First-principles data

At the PBE0 level, ordered Hg₀.₄Zn₀.₆Se₀.₈Te₀.₂ (space group Cm) shows a calculated widest DOS gap near the Fermi level E_F of 1.343 eV and a calculated energy separation between the highest filled and lowest empty states of 1.343 eV.